First-principles data

Calculations on Be-doped 3C-SiC (F-43m) with 6.25% of the Si sites substituted (3.0×10²¹ cm⁻³) (periodically repeated neutral impurity with -43m point symmetry, at the pure host's r2SCAN lattice constants, SOC not included) with TASK on r2SCAN geometries (remark: not checked against measurements; another form is close in energy, and other methods may prefer it) yield a Fermi level position below the valence band maximum of the undoped host at the same hole concentration with a jellium background of 0.448 eV.